Relaxed structures from a DFT study of In at the coincidence interface of Ru(0001) with bcc Ta(110)

They can include metastable forms and reference structures, such as a clean host or a free molecule. Learned potentials proposed many of the starting structures, and made any amorphous part.

A periodic cell (InRu83Ta40), relaxed in r2SCAN with the first 22 atoms held:
124
Lattice="-4.0563 7.0257 0 -6.7605 -7.0257 0 -0.5443 -0.341 24.4468" pbc="T T T"
Ta -5.84 -5.061 20.402
Ta -8.843 -3.606 20.443
Ta -6.482 -2.196 20.449
Ta -9.472 -0.865 20.43
Ta -4.063 -0.865 20.43
Ta -7.08 0.648 20.432
Ta -1.671 0.648 20.432
Ta -4.488 1.965 20.402
Ta -7.491 3.42 20.443
Ta -5.131 4.83 20.449
Ru -6.695 -4.581 22.696
Ru -5.197 -2.349 22.712
Ru -7.977 -2.241 22.729
Ru -2.569 -2.241 22.729
Ru -9.255 0.135 22.736
Ru -3.846 0.135 22.736
Ru -7.994 2.344 22.735
Ru -2.585 2.344 22.735
Ru -5.344 2.445 22.696
Ru -3.846 4.677 22.712
Ru -6.494 -0.021 22.759
Ru -1.085 -0.021 22.759
Ru -6.047 -5.844 0.424
Ru -7.432 -3.505 0.415
Ru -4.718 -3.526 0.411
Ru -8.765 -1.157 0.417
Ru -6.046 -1.191 0.422
Ru -3.358 -1.157 0.418
Ru -7.378 1.159 0.438
Ru -4.696 1.182 0.424
Ru -1.97 1.162 0.437
Ru -6.08 3.522 0.418
Ru -3.366 3.498 0.406
Ru -4.694 5.834 0.422
Ru -6.066 -4.289 2.525
Ru -7.413 -1.953 2.518
Ru -4.701 -1.961 2.518
Ru -2.005 -1.954 2.515
Ru -8.758 0.388 2.525
Ru -6.05 0.38 2.53
Ru -3.349 0.389 2.522
Ru -0.64 0.38 2.524
Ru -7.414 2.725 2.524
Ru -4.713 2.737 2.523
Ru -2.005 2.727 2.537
Ru -3.347 5.066 2.518
Ru -6.062 -5.86 4.668
Ru -7.414 -3.52 4.669
Ru -4.711 -3.519 4.666
Ru -8.768 -1.175 4.674
Ru -6.061 -1.175 4.666
Ru -3.362 -1.18 4.66
Ru -7.418 1.162 4.667
Ru -4.713 1.165 4.665
Ru -2.007 1.163 4.66
Ru -6.067 3.504 4.665
Ru -3.364 3.509 4.66
Ru -4.71 5.848 4.66
Ru -6.051 -4.309 6.802
Ru -7.412 -1.954 6.791
Ru -4.713 -1.963 6.806
Ru -2.004 -1.967 6.794
Ru -8.783 0.373 6.828
Ru -6.071 0.392 6.815
Ru -3.375 0.374 6.788
Ru -0.659 0.387 6.793
Ru -7.426 2.729 6.816
Ru -4.721 2.717 6.793
Ru -2.014 2.729 6.811
Ru -3.36 5.08 6.794
Ru -3.4 3.523 8.85
Ru -6.099 -5.867 8.937
Ru -7.389 -3.523 8.863
Ru -4.724 -3.507 8.923
Ru -8.749 -1.213 8.923
Ru -6.068 -1.171 8.904
Ru -3.343 -1.195 8.89
Ru -2.043 1.148 8.855
Ru -7.452 1.169 8.917
Ru -4.721 1.156 8.932
Ru -6.064 3.479 8.911
Ru -4.718 5.855 8.9
Ru -5.98 4.983 11.025
Ru -5.994 -4.352 11.115
Ru -7.297 -1.967 11.068
Ru -4.677 -1.884 11.056
Ru -8.84 0.328 11.069
Ru -3.45 0.298 11.074
Ru -6.163 0.424 11.058
Ru -0.745 0.375 11.087
Ru -4.776 2.65 11.099
Ru -7.455 2.763 11.067
In -2.067 2.8 11.086
Ru -3.392 5.224 11.097
Ta -7.301 -4.273 13.442
Ta -4.933 -2.924 13.376
Ta -7.992 -1.443 13.392
Ta -2.567 -1.41 13.37
Ta -10.796 -0.09 13.423
Ta -5.403 -0.117 13.388
Ta -8.386 1.348 13.374
Ta -2.996 1.341 13.406
Ta -6.034 2.756 13.371
Ta -3.652 4.114 13.382
Ta -8.856 -3.599 15.746
Ta -6.439 -2.189 15.749
Ta -9.407 -0.79 15.746
Ta -4.003 -0.778 15.732
Ta -4.542 2.044 15.735
Ta -7.496 3.426 15.74
Ta -5.871 -4.992 15.764
Ta -6.949 0.61 15.755
Ta -1.548 0.619 15.762
Ta -5.1 4.85 15.752
Ta -7.375 -4.311 18.064
Ta -4.967 -2.89 18.077
Ta -7.925 -1.512 18.078
Ta -2.52 -1.509 18.077
Ta -10.921 -0.086 18.078
Ta -5.511 -0.087 18.071
Ta -8.467 1.316 18.082
Ta -3.06 1.317 18.077
Ta -6.021 2.713 18.055
Ta -3.616 4.133 18.078

A periodic cell (InRu83Ta40), relaxed in r2SCAN with the first 22 atoms held:
124
Lattice="-4.0563 7.0257 0 -6.7605 -7.0257 0 -0.5443 -0.341 24.4468" pbc="T T T"
Ta -5.84 -5.061 20.402
Ta -8.843 -3.606 20.443
Ta -6.482 -2.196 20.449
Ta -9.472 -0.865 20.43
Ta -4.063 -0.865 20.43
Ta -7.08 0.648 20.432
Ta -1.671 0.648 20.432
Ta -4.488 1.965 20.402
Ta -7.491 3.42 20.443
Ta -5.131 4.83 20.449
Ru -6.695 -4.581 22.696
Ru -5.197 -2.349 22.712
Ru -7.977 -2.241 22.729
Ru -2.569 -2.241 22.729
Ru -9.255 0.135 22.736
Ru -3.846 0.135 22.736
Ru -7.994 2.344 22.735
Ru -2.585 2.344 22.735
Ru -5.344 2.445 22.696
Ru -3.846 4.677 22.712
Ru -6.494 -0.021 22.759
Ru -1.085 -0.021 22.759
Ru -6.033 -5.835 0.424
Ru -7.416 -3.494 0.418
Ru -4.704 -3.518 0.41
Ru -6.031 -1.183 0.422
Ru -8.751 -1.149 0.413
Ru -3.342 -1.148 0.417
Ru -7.364 1.169 0.439
Ru -4.682 1.19 0.424
Ru -1.956 1.169 0.439
Ru -6.064 3.531 0.419
Ru -3.351 3.509 0.408
Ru -4.677 5.842 0.418
Ru -6.039 -4.274 2.526
Ru -7.385 -1.938 2.52
Ru -4.673 -1.947 2.52
Ru -1.976 -1.937 2.517
Ru -8.731 0.404 2.522
Ru -6.023 0.395 2.525
Ru -3.324 0.403 2.519
Ru -0.613 0.396 2.526
Ru -7.388 2.744 2.524
Ru -1.978 2.743 2.52
Ru -4.687 2.754 2.52
Ru -3.321 5.081 2.533
Ru -6.023 -5.832 4.669
Ru -7.375 -3.498 4.674
Ru -4.674 -3.497 4.671
Ru -8.725 -1.153 4.662
Ru -6.018 -1.154 4.659
Ru -3.322 -1.155 4.662
Ru -7.373 1.192 4.665
Ru -4.671 1.188 4.658
Ru -1.968 1.188 4.659
Ru -6.026 3.528 4.67
Ru -3.321 3.528 4.662
Ru -4.67 5.874 4.658
Ru -6.021 -4.276 6.83
Ru -7.342 -1.941 6.788
Ru -4.656 -1.925 6.813
Ru -1.955 -1.938 6.789
Ru -8.719 0.419 6.787
Ru -6.018 0.413 6.799
Ru -3.309 0.407 6.799
Ru -0.613 0.432 6.79
Ru -4.671 2.749 6.793
Ru -7.364 2.767 6.822
Ru -1.952 2.756 6.802
Ru -3.307 5.097 6.804
Ru -8.657 -1.138 8.837
Ru -4.677 5.904 8.849
Ru -6.017 -5.855 8.928
Ru -7.371 -3.479 8.95
Ru -4.663 -3.468 8.915
Ru -3.262 -1.162 8.897
Ru -6.002 -1.138 8.914
Ru -7.378 1.206 8.897
Ru -4.656 1.191 8.904
Ru -1.975 1.211 8.908
Ru -5.994 3.537 8.938
Ru -3.315 3.525 8.853
Ru -4.58 -1.865 11.049
Ru -8.662 0.456 11.043
Ru -6.035 0.523 11.013
Ru -5.991 -4.328 11.058
In -9.99 -1.83 11.052
Ru -3.323 0.357 11.053
Ru -0.682 0.587 11.1
Ru -4.64 2.692 11.09
Ru -7.419 2.773 11.082
Ru -1.983 2.764 11.108
Ru -5.936 5.055 11.096
Ru -7.14 -1.974 11.151
Ta -7.438 -4.379 13.377
Ta -5.056 -2.995 13.356
Ta -8.096 -1.521 13.419
Ta -2.7 -1.514 13.397
Ta -10.963 -0.236 13.412
Ta -5.528 -0.211 13.362
Ta -8.537 1.284 13.39
Ta -3.1 1.286 13.398
Ta -6.111 2.656 13.368
Ta -3.722 3.965 13.465
Ta -5.969 -5.046 15.735
Ta -4.088 -0.848 15.738
Ta -7.038 0.547 15.735
Ta -4.622 1.97 15.749
Ta -7.578 3.365 15.738
Ta -8.928 -3.667 15.757
Ta -6.514 -2.249 15.752
Ta -9.488 -0.842 15.76
Ta -1.633 0.55 15.762
Ta -5.168 4.772 15.767
Ta -7.411 -4.348 18.06
Ta -5.008 -2.923 18.075
Ta -7.967 -1.545 18.078
Ta -2.564 -1.549 18.076
Ta -10.958 -0.12 18.081
Ta -5.553 -0.115 18.069
Ta -8.508 1.281 18.073
Ta -3.102 1.277 18.082
Ta -6.064 2.678 18.061
Ta -3.655 4.099 18.087

A periodic cell (InRu83Ta40), relaxed in r2SCAN with the first 22 atoms held:
124
Lattice="-4.0563 7.0257 0 -6.7605 -7.0257 0 -0.5443 -0.341 24.4468" pbc="T T T"
Ta -5.84 -5.061 20.402
Ta -8.843 -3.606 20.443
Ta -6.482 -2.196 20.449
Ta -9.472 -0.865 20.43
Ta -4.063 -0.865 20.43
Ta -7.08 0.648 20.432
Ta -1.671 0.648 20.432
Ta -4.488 1.965 20.402
Ta -7.491 3.42 20.443
Ta -5.131 4.83 20.449
Ru -6.695 -4.581 22.696
Ru -5.197 -2.349 22.712
Ru -7.977 -2.241 22.729
Ru -2.569 -2.241 22.729
Ru -9.255 0.135 22.736
Ru -3.846 0.135 22.736
Ru -7.994 2.344 22.735
Ru -2.585 2.344 22.735
Ru -5.344 2.445 22.696
Ru -3.846 4.677 22.712
Ru -6.494 -0.021 22.759
Ru -1.085 -0.021 22.759
Ru -6.043 -5.843 0.423
Ru -7.426 -3.503 0.419
Ru -4.714 -3.526 0.41
Ru -8.76 -1.156 0.416
Ru -6.041 -1.191 0.423
Ru -3.352 -1.156 0.416
Ru -7.374 1.16 0.439
Ru -4.691 1.185 0.42
Ru -1.966 1.161 0.44
Ru -6.074 3.523 0.414
Ru -3.363 3.5 0.408
Ru -4.689 5.836 0.422
Ru -6.057 -4.289 2.525
Ru -7.404 -1.951 2.518
Ru -4.691 -1.961 2.515
Ru -1.995 -1.951 2.517
Ru -8.748 0.39 2.526
Ru -6.039 0.381 2.525
Ru -3.34 0.389 2.522
Ru -0.632 0.38 2.53
Ru -7.404 2.727 2.521
Ru -4.704 2.738 2.538
Ru -1.997 2.728 2.522
Ru -3.34 5.066 2.518
Ru -6.05 -5.859 4.665
Ru -7.4 -3.519 4.666
Ru -4.702 -3.517 4.663
Ru -8.753 -1.172 4.664
Ru -6.049 -1.178 4.662
Ru -3.346 -1.177 4.662
Ru -7.404 1.166 4.668
Ru -4.698 1.166 4.658
Ru -1.993 1.165 4.669
Ru -6.053 3.508 4.667
Ru -3.346 3.51 4.663
Ru -4.695 5.852 4.673
Ru -6.045 -4.303 6.811
Ru -7.393 -1.966 6.802
Ru -4.69 -1.958 6.803
Ru -1.983 -1.958 6.793
Ru -8.749 0.384 6.817
Ru -6.066 0.385 6.79
Ru -3.339 0.374 6.794
Ru -0.654 0.39 6.824
Ru -7.411 2.723 6.8
Ru -4.693 2.722 6.811
Ru -1.989 2.726 6.796
Ru -3.338 5.081 6.794
Ru -6.059 -5.872 8.919
Ru -7.4 -3.542 8.909
Ru -4.705 -3.51 8.915
Ru -8.722 -1.189 8.893
Ru -6.036 -1.167 8.906
Ru -3.316 -1.194 8.881
Ru -4.712 1.121 8.861
Ru -7.416 1.191 8.935
Ru -2.034 1.182 8.924
Ru -6.067 3.497 8.868
Ru -3.327 3.54 8.86
Ru -4.684 5.847 8.925
Ru -7.296 -2.018 11.035
Ru -6.031 -4.353 11.062
Ru -10.044 -1.86 11.071
Ru -4.657 -1.895 11.058
Ru -3.322 0.243 11.09
Ru -8.802 0.321 11.056
Ru -6.195 0.352 11.104
Ru -0.719 0.466 11.063
In -4.656 2.639 11.089
Ru -7.484 2.76 11.115
Ru -1.961 2.779 11.091
Ru -5.98 5.061 11.065
Ta -7.391 -4.307 13.371
Ta -5.004 -2.939 13.364
Ta -2.62 -1.468 13.416
Ta -8.005 -1.446 13.378
Ta -10.842 -0.16 13.384
Ta -5.418 -0.116 13.404
Ta -8.451 1.335 13.386
Ta -2.981 1.322 13.384
Ta -3.63 4.091 13.396
Ta -6.124 2.737 13.452
Ta -5.925 -4.998 15.74
Ta -8.876 -3.616 15.732
Ta -6.471 -2.196 15.746
Ta -9.426 -0.799 15.733
Ta -4.027 -0.784 15.747
Ta -4.564 2.027 15.748
Ta -6.982 0.603 15.76
Ta -1.562 0.59 15.757
Ta -7.55 3.42 15.76
Ta -5.113 4.82 15.758
Ta -7.389 -4.319 18.055
Ta -4.984 -2.899 18.077
Ta -7.941 -1.515 18.072
Ta -2.532 -1.516 18.081
Ta -10.932 -0.095 18.075
Ta -5.526 -0.09 18.078
Ta -8.485 1.307 18.078
Ta -3.073 1.311 18.08
Ta -6.035 2.705 18.063
Ta -3.628 4.126 18.076

A periodic cell (InRu83Ta40), relaxed in r2SCAN with the first 22 atoms held:
124
Lattice="-4.0563 7.0257 0 -6.7605 -7.0257 0 -0.5443 -0.341 24.4468" pbc="T T T"
Ta -5.84 -5.061 20.402
Ta -8.843 -3.606 20.443
Ta -6.482 -2.196 20.449
Ta -9.472 -0.865 20.43
Ta -4.063 -0.865 20.43
Ta -7.08 0.648 20.432
Ta -1.671 0.648 20.432
Ta -4.488 1.965 20.402
Ta -7.491 3.42 20.443
Ta -5.131 4.83 20.449
Ru -6.695 -4.581 22.696
Ru -5.197 -2.349 22.712
Ru -7.977 -2.241 22.729
Ru -2.569 -2.241 22.729
Ru -9.255 0.135 22.736
Ru -3.846 0.135 22.736
Ru -7.994 2.344 22.735
Ru -2.585 2.344 22.735
Ru -5.344 2.445 22.696
Ru -3.846 4.677 22.712
Ru -6.494 -0.021 22.759
Ru -1.085 -0.021 22.759
Ru -6.049 -5.848 0.425
Ru -7.433 -3.507 0.416
Ru -4.72 -3.531 0.412
Ru -8.767 -1.161 0.414
Ru -6.047 -1.196 0.422
Ru -3.358 -1.159 0.414
Ru -7.38 1.155 0.44
Ru -4.696 1.178 0.42
Ru -1.973 1.154 0.436
Ru -6.081 3.518 0.416
Ru -3.369 3.496 0.41
Ru -4.695 5.831 0.422
Ru -6.069 -4.295 2.523
Ru -7.416 -1.96 2.519
Ru -4.702 -1.968 2.515
Ru -2.007 -1.961 2.518
Ru -8.761 0.38 2.525
Ru -6.051 0.371 2.527
Ru -3.352 0.381 2.538
Ru -0.643 0.372 2.526
Ru -7.417 2.719 2.519
Ru -4.715 2.73 2.522
Ru -2.009 2.72 2.521
Ru -3.351 5.057 2.519
Ru -6.066 -5.872 4.659
Ru -7.42 -3.528 4.666
Ru -4.719 -3.533 4.663
Ru -8.774 -1.191 4.669
Ru -6.068 -1.188 4.668
Ru -3.364 -1.191 4.663
Ru -7.423 1.152 4.659
Ru -4.717 1.157 4.655
Ru -2.011 1.154 4.659
Ru -6.07 3.494 4.664
Ru -3.366 3.498 4.676
Ru -4.711 5.837 4.668
Ru -6.072 -4.322 6.807
Ru -7.411 -1.977 6.812
Ru -4.728 -1.977 6.786
Ru -1.997 -1.989 6.788
Ru -8.781 0.365 6.81
Ru -6.092 0.368 6.791
Ru -3.375 0.366 6.804
Ru -0.664 0.368 6.791
Ru -7.423 2.711 6.808
Ru -4.718 2.713 6.803
Ru -2.019 2.724 6.798
Ru -3.372 5.052 6.823
Ru -3.352 -1.24 8.841
Ru -6.098 -5.897 8.918
Ru -7.423 -3.555 8.903
Ru -4.726 -3.529 8.899
Ru -8.756 -1.212 8.899
Ru -6.067 -1.176 8.924
Ru -4.763 1.145 8.866
Ru -7.452 1.15 8.916
Ru -2.02 1.169 8.853
Ru -6.068 3.47 8.914
Ru -3.377 3.488 8.936
Ru -4.736 5.842 8.93
Ru -7.343 -2.079 11.039
Ru -4.748 -2.02 11.044
Ru -8.858 0.312 11.045
Ru -6.026 -4.354 11.065
In -3.423 0.26 11.054
Ru -6.272 0.384 11.14
Ru -0.709 0.417 11.081
Ru -4.715 2.67 11.1
Ru -7.447 2.751 11.056
Ru -2.04 2.756 11.092
Ru -5.926 4.899 11.112
Ru -3.336 5.119 11.059
Ta -7.364 -4.263 13.361
Ta -4.952 -2.909 13.379
Ta -7.975 -1.406 13.368
Ta -2.567 -1.407 13.416
Ta -10.801 -0.116 13.397
Ta -5.398 -0.086 13.423
Ta -8.397 1.372 13.359
Ta -6.035 2.771 13.376
Ta -3.615 4.119 13.381
Ta -2.973 1.443 13.481
Ta -5.891 -4.967 15.737
Ta -8.848 -3.57 15.748
Ta -6.437 -2.162 15.74
Ta -9.4 -0.758 15.736
Ta -7.502 3.442 15.733
Ta -3.999 -0.762 15.759
Ta -6.959 0.632 15.751
Ta -1.543 0.638 15.766
Ta -4.54 2.066 15.76
Ta -5.083 4.86 15.759
Ta -7.371 -4.299 18.06
Ta -4.965 -2.883 18.074
Ta -7.927 -1.504 18.069
Ta -2.518 -1.502 18.082
Ta -10.918 -0.07 18.073
Ta -5.512 -0.075 18.075
Ta -8.467 1.327 18.076
Ta -3.058 1.328 18.087
Ta -6.022 2.724 18.059
Ta -3.613 4.148 18.081

A periodic cell (InRu83Ta40), relaxed in r2SCAN with the first 22 atoms held:
124
Lattice="-4.0563 7.0257 0 -6.7605 -7.0257 0 -0.5443 -0.341 24.4468" pbc="T T T"
Ta -5.84 -5.061 20.402
Ta -8.843 -3.606 20.443
Ta -6.482 -2.196 20.449
Ta -9.472 -0.865 20.43
Ta -4.063 -0.865 20.43
Ta -7.08 0.648 20.432
Ta -1.671 0.648 20.432
Ta -4.488 1.965 20.402
Ta -7.491 3.42 20.443
Ta -5.131 4.83 20.449
Ru -6.695 -4.581 22.696
Ru -5.197 -2.349 22.712
Ru -7.977 -2.241 22.729
Ru -2.569 -2.241 22.729
Ru -9.255 0.135 22.736
Ru -3.846 0.135 22.736
Ru -7.994 2.344 22.735
Ru -2.585 2.344 22.735
Ru -5.344 2.445 22.696
Ru -3.846 4.677 22.712
Ru -6.494 -0.021 22.759
Ru -1.085 -0.021 22.759
Ru -6.042 -5.84 0.422
Ru -7.425 -3.499 0.412
Ru -4.713 -3.523 0.411
Ru -8.758 -1.154 0.413
Ru -6.041 -1.189 0.417
Ru -3.351 -1.154 0.415
Ru -7.373 1.164 0.438
Ru -4.69 1.185 0.423
Ru -1.966 1.163 0.439
Ru -6.073 3.526 0.416
Ru -3.361 3.501 0.41
Ru -4.688 5.837 0.422
Ru -6.054 -4.283 2.522
Ru -4.689 -1.957 2.517
Ru -7.4 -1.95 2.53
Ru -1.994 -1.95 2.52
Ru -8.745 0.394 2.52
Ru -6.039 0.385 2.526
Ru -3.339 0.394 2.522
Ru -0.631 0.384 2.521
Ru -7.403 2.732 2.523
Ru -4.704 2.742 2.525
Ru -1.995 2.732 2.519
Ru -3.337 5.069 2.515
Ru -6.047 -5.851 4.653
Ru -7.4 -3.516 4.66
Ru -4.695 -3.512 4.675
Ru -8.752 -1.168 4.66
Ru -6.042 -1.168 4.66
Ru -3.34 -1.17 4.663
Ru -7.4 1.174 4.668
Ru -4.693 1.178 4.662
Ru -1.994 1.169 4.66
Ru -6.049 3.512 4.672
Ru -3.347 3.515 4.667
Ru -4.696 5.855 4.659
Ru -6.032 -4.3 6.793
Ru -7.386 -1.956 6.797
Ru -4.676 -1.955 6.795
Ru -1.979 -1.954 6.805
Ru -8.753 0.4 6.786
Ru -6.05 0.409 6.789
Ru -3.346 0.384 6.806
Ru -0.643 0.398 6.795
Ru -7.41 2.735 6.831
Ru -4.685 2.737 6.82
Ru -2.005 2.732 6.794
Ru -3.346 5.072 6.788
Ru -7.401 -3.56 8.845
Ru -8.745 -1.165 8.829
Ru -6.004 -1.145 8.847
Ru -6.057 -5.854 8.902
Ru -4.716 -3.49 8.943
Ru -3.313 -1.186 8.897
Ru -7.426 1.162 8.926
Ru -4.705 1.163 8.913
Ru -2.018 1.192 8.912
Ru -6.045 3.502 8.923
Ru -3.332 3.541 8.924
Ru -4.687 5.862 8.905
In -7.249 -2.028 11.045
Ru -0.708 0.46 11.027
Ru -5.952 -4.439 11.14
Ru -4.549 -1.909 11.097
Ru -8.825 0.357 11.057
Ru -3.389 0.366 11.061
Ru -6.076 0.516 11.091
Ru -4.655 2.677 11.054
Ru -2.068 2.724 11.122
Ru -7.445 2.755 11.083
Ru -5.923 5.012 11.067
Ru -3.316 5.142 11.052
Ta -7.398 -4.33 13.375
Ta -4.948 -2.969 13.379
Ta -2.618 -1.454 13.389
Ta -5.449 -0.173 13.395
Ta -10.869 -0.139 13.379
Ta -8.436 1.316 13.404
Ta -3.059 1.334 13.391
Ta -6.043 2.709 13.353
Ta -3.652 4.088 13.365
Ta -8.073 -1.441 13.534
Ta -5.924 -4.996 15.75
Ta -8.888 -3.622 15.743
Ta -4.031 -0.801 15.741
Ta -1.582 0.592 15.747
Ta -4.573 2.024 15.741
Ta -7.521 3.403 15.739
Ta -5.13 4.818 15.749
Ta -6.471 -2.209 15.765
Ta -9.459 -0.792 15.765
Ta -6.984 0.585 15.765
Ta -7.394 -4.326 18.063
Ta -4.986 -2.899 18.076
Ta -7.944 -1.526 18.086
Ta -2.537 -1.52 18.075
Ta -10.938 -0.096 18.078
Ta -5.527 -0.093 18.08
Ta -8.485 1.31 18.086
Ta -3.076 1.309 18.074
Ta -6.041 2.701 18.055
Ta -3.636 4.12 18.081

A periodic cell (InRu83Ta40), relaxed in r2SCAN with the first 22 atoms held:
124
Lattice="-4.0563 7.0257 0 -6.7605 -7.0257 0 -0.5443 -0.341 24.4468" pbc="T T T"
Ta -5.84 -5.061 20.402
Ta -8.843 -3.606 20.443
Ta -6.482 -2.196 20.449
Ta -9.472 -0.865 20.43
Ta -4.063 -0.865 20.43
Ta -7.08 0.648 20.432
Ta -1.671 0.648 20.432
Ta -4.488 1.965 20.402
Ta -7.491 3.42 20.443
Ta -5.131 4.83 20.449
Ru -6.695 -4.581 22.696
Ru -5.197 -2.349 22.712
Ru -7.977 -2.241 22.729
Ru -2.569 -2.241 22.729
Ru -9.255 0.135 22.736
Ru -3.846 0.135 22.736
Ru -7.994 2.344 22.735
Ru -2.585 2.344 22.735
Ru -5.344 2.445 22.696
Ru -3.846 4.677 22.712
Ru -6.494 -0.021 22.759
Ru -1.085 -0.021 22.759
Ru -6.041 -5.842 0.42
Ru -7.424 -3.5 0.418
Ru -4.712 -3.523 0.41
Ru -8.758 -1.154 0.415
Ru -6.039 -1.188 0.42
Ru -3.35 -1.154 0.416
Ru -7.372 1.163 0.441
Ru -4.689 1.185 0.424
Ru -1.962 1.163 0.434
Ru -6.073 3.525 0.418
Ru -3.36 3.502 0.409
Ru -4.686 5.838 0.419
Ru -6.054 -4.282 2.522
Ru -4.69 -1.954 2.519
Ru -7.401 -1.948 2.52
Ru -1.993 -1.947 2.516
Ru -8.747 0.393 2.522
Ru -6.038 0.384 2.528
Ru -3.338 0.395 2.522
Ru -0.63 0.386 2.54
Ru -7.403 2.734 2.521
Ru -4.703 2.744 2.519
Ru -1.993 2.734 2.52
Ru -3.336 5.071 2.516
Ru -6.045 -5.849 4.656
Ru -7.398 -3.508 4.675
Ru -4.695 -3.506 4.665
Ru -8.749 -1.17 4.672
Ru -6.045 -1.169 4.668
Ru -3.345 -1.17 4.666
Ru -7.398 1.174 4.661
Ru -4.697 1.177 4.658
Ru -1.995 1.175 4.657
Ru -6.05 3.513 4.663
Ru -3.346 3.515 4.662
Ru -4.691 5.856 4.663
Ru -6.041 -4.28 6.797
Ru -7.388 -1.961 6.819
Ru -1.991 -1.956 6.788
Ru -4.679 -1.94 6.815
Ru -8.745 0.387 6.791
Ru -6.054 0.403 6.803
Ru -3.356 0.383 6.787
Ru -0.644 0.402 6.8
Ru -7.404 2.74 6.814
Ru -4.689 2.736 6.805
Ru -1.992 2.756 6.794
Ru -3.33 5.073 6.794
Ru -2.047 1.208 8.84
Ru -6.03 -5.842 8.855
Ru -7.395 -3.539 8.944
Ru -4.7 -3.495 8.912
Ru -8.722 -1.177 8.906
Ru -6.034 -1.157 8.913
Ru -3.294 -1.17 8.916
Ru -7.426 1.185 8.906
Ru -4.702 1.171 8.908
Ru -6.043 3.512 8.912
Ru -3.342 3.525 8.911
Ru -4.677 5.84 8.851
Ru -6.12 0.477 11.034
In -0.779 0.482 11.041
Ru -5.974 -4.298 11.107
Ru -7.272 -1.998 11.068
Ru -10.035 -1.915 11.06
Ru -4.64 -1.916 11.063
Ru -8.764 0.34 11.057
Ru -3.496 0.341 11.095
Ru -4.651 2.678 11.066
Ru -7.432 2.773 11.062
Ru -5.95 4.983 11.098
Ru -2.064 2.886 11.157
Ta -6.063 2.709 13.349
Ta -7.407 -4.299 13.382
Ta -4.979 -2.965 13.382
Ta -8.049 -1.492 13.392
Ta -2.637 -1.455 13.39
Ta -5.475 -0.178 13.375
Ta -8.445 1.311 13.373
Ta -3.089 1.351 13.384
Ta -3.675 4.084 13.393
Ta -10.83 -0.179 13.528
Ta -5.923 -5.01 15.745
Ta -8.89 -3.633 15.748
Ta -6.474 -2.212 15.749
Ta -4.045 -0.807 15.732
Ta -6.983 0.585 15.745
Ta -4.588 2.017 15.735
Ta -7.534 3.398 15.74
Ta -9.434 -0.814 15.772
Ta -1.586 0.591 15.762
Ta -5.132 4.822 15.761
Ta -7.39 -4.323 18.062
Ta -4.986 -2.91 18.074
Ta -7.946 -1.527 18.079
Ta -2.541 -1.528 18.079
Ta -10.941 -0.095 18.085
Ta -5.53 -0.101 18.069
Ta -8.483 1.304 18.08
Ta -3.077 1.299 18.075
Ta -6.036 2.702 18.054
Ta -3.635 4.116 18.084
